B<sub>2</sub>BiLaO<sub>6</sub> in Pc, monoclinic | PBE | calculated band gap 3.8 eV